Calculated properties

1. monoclinic IrMg₃Zn₂ in P2/m: DFT-r2SCAN plasma frequency 5.90 eV, rms Fermi velocity 8.79 ×10⁵ m/s, resistivity times mean free path 12.8 ×10⁻¹⁶ Ω m², lowest plasma frequency 4.73 eV, highest plasma frequency 6.90 eV, resistivity times mean free path along best axis 9.78 ×10⁻¹⁶ Ω m²
2. orthorhombic AlCo₂Mg₂ in Immm: DFT-r2SCAN electrons per atom (filled shells, Co 3d) 8.0, band centre from the Fermi level (filled shells, Co 3d) -1.88 eV, electrons per atom (filled shells, Al 3p) 2.9, band centre from the Fermi level (filled shells, Al 3p) -3.21 eV
3. TlInGe2Br8 in P-1: r²SCAN+rVV10 electrons per atom (filled shells, Ge 4s) 1.9, band centre from the valence band top (filled shells, Ge 4s) -5.82 eV, electrons per atom (filled shells, Ge 4p) 1.7, electrons per atom (filled shells, Br 4p) 5.3, band centre from the valence band top (filled shells, Br 4p) -1.78 eV
4. tetragonal Ni₉Si₂V in P4/mmm: DFT-r2SCAN resistivity times mean free path along worst axis 63.3 ×10⁻¹⁶ Ω m², spin polarisation of current 14 %
5. monoclinic C₅H₁₂N₂O in P2₁/c: r²SCAN+rVV10 mean Bader basin volume (C) 7.5 Å³, mean Bader basin volume (H) 6.0 Å³, mean Bader basin volume (O) 17.1 Å³, mean Bader basin volume (N) 14.9 Å³
6. BaCeNiS3 in Cmcm: DFT-HSE06 computed least direct gap 1.06 eV
7. tetragonal BaO₉V₇ in P4/mmm: r²SCAN+U log moment slope with log volume 1.08, hydrostatic bulk modulus 165 GPa
8. rhombohedral Cu₉Mg₂Sc in R3̄m: DFT-r2SCAN states at the Fermi level per eV per atom of its element (Sc 3d) 1.20, states at the Fermi level per eV per atom of its element (Cu 3d) 0.11
9. Ca2Cu5Ga5 in Pmmm: DFT-r2SCAN plasma frequency 5.16 eV, rms Fermi velocity 7.32 ×10⁵ m/s, resistivity times mean free path 14.7 ×10⁻¹⁶ Ω m², lowest plasma frequency 4.50 eV, highest plasma frequency 6.21 eV, resistivity times mean free path along best axis 11.5 ×10⁻¹⁶ Ω m²
10. orthorhombic FePd₅Pt₂ in Pbam: r²SCAN + spin-orbit coupling magnetic anisotropy constant 1.71 MJ/m³, magnetic anisotropy energy 1.3 meV per magnetic atom, magnetic anisotropy field 7.5 T, magnetic hardness parameter 2.57, bound on the energy product 65 kJ/m³, spin magnetisation 0.57 T
11. orthorhombic CoGaY₂ in Amm2: DFT-r2SCAN magnetic moment 0.2 μB/atom
12. trigonal CoF₉Pb₂Rb₃ in P3̄m1: DFT-HSE06 sizes of the largest moments within atomic spheres (Co) 2.65 μB
13. rhombohedral ordered Rb₀.₅Na₀.₅I in R3̄m: r²SCAN+rVV10 nearest neighbours (Na–I) 3.26 Å, nearest neighbours (Rb–I) 3.60 Å
14. K6Na3GaP4 in P63/mmc: DFT-HSE06 computed band gap 1.7 eV
15. orthorhombic AsAu₂K₄Sb in Amm2: r²SCAN+rVV10 distance to the next valence band 0.60 eV
16. orthorhombic AuMg₃Pt in Fmmm: DFT-r2SCAN (remark: elastically unstable) density 8.36 g/cm³
17. orthorhombic Cu₄Hf₃Si₄ in Immm: DFT-r2SCAN colour CIELAB (L*) 75, colour CIELAB (a*) -1, colour CIELAB (b*) 4, colour CIELAB (C*) 4
18. C7H6N2O8 in C2: r²SCAN+rVV10 electron effective mass 6.40 m_e
19. Hf2Pd2Al in P4/mbm: DFT-r2SCAN shear modulus 54.4 GPa, Young's modulus 146 GPa, Poisson ratio 0.34, density 10.9 g/cm³, hydrostatic bulk modulus 154 GPa, universal anisotropy index 0.37
20. Tl2AgRhF6 in Fm-3m: DFT-r2SCAN computed band gap 1.6 eV
21. hexagonal Fe₃MnZr₂ in P6₃/mmc: DFT-r2SCAN nearest neighbours (Fe–Fe) 2.49 Å, nearest neighbours (Mn–Fe) 2.56 Å, nearest neighbours (Zr–Mn) 2.94 Å
22. cubic BiO₈Sr₆ in Fm3̄m: DFT-r2SCAN net spin moment (with spin-orbit coupling) 0.53 μB per formula unit
23. orthorhombic AgS₂Y in Pnma: DFT-r2SCAN bulk over shear modulus 2.27, longitudinal sound speed 4.85 km/s, transverse sound speed 2.56 km/s, mean sound speed 2.86 km/s, Debye temperature 310 K, minimum lattice thermal conductivity 0.74 W/(m K)
24. rhombohedral AuBiIn₄Se₈ in R3m: r²SCAN shifted to the HSE06 gap + spin-orbit coupling refractive index at 589 nm (across c) 3.84, refractive index at 589 nm (along c) 3.76
25. Ac2O2(O2) in C2/m: DFT-r2SCAN mean Bader basin volume (Ac) 22.0 Å³, mean Bader basin volume (O) 14.8 Å³
26. monoclinic As₃Cd₂I in C2/c: DFT-HSE06 computed band gap 1.4 eV
27. tetragonal AgI: r²SCAN+rVV10 shifted to the HSE06 gap refractive index at 589 nm (across c) 2.39, refractive index at 589 nm (along c) 2.47 [observed: AgI (phase not stated): refractive index = 2.21 (in the basal plane), refractive index = 2.115 (at 1318 nm, along c)]
28. orthorhombic AuRh₂Ta in Pmmn: DFT-r2SCAN states at the Fermi level per eV per atom of its element (Ta 5d) 0.58, states at the Fermi level per eV per atom of its element (Rh 4d) 0.52, states at the Fermi level per eV per atom of its element (Au 5d) 0.15
29. tetragonal CaGe₂IrMg in I4̄m2: DFT-r2SCAN interband ε2 (0.5 eV) 59, interband ε2 (0.75 eV) 39, interband ε2 (1 eV) 32, interband ε2 (1.25 eV) 17, interband ε2 (1.5 eV) 14, interband ε2 (2 eV) 12
30. Rb3HPo in Pm-3m: r²SCAN+rVV10 distance to the next valence band 0.00 eV
31. cubic Br₆Cs₂Rh in Fm3̄m: DFT-HSE06 sizes of the largest moments within atomic spheres (Rh) 0.72 μB
32. Sr2Pd5Zn4 in Fmmm: DFT-r2SCAN states at the Fermi level per eV per atom of its element (Sr 4d) 0.46, states at the Fermi level per eV per atom of its element (Pd 4d) 0.14, states at the Fermi level per eV per atom of its element (Zn 3d) 0.008